DFT (r2SCAN) run on Ni2Y3Zn9 (Immm) finished: average energy of a set of vacancies = 1.07 eV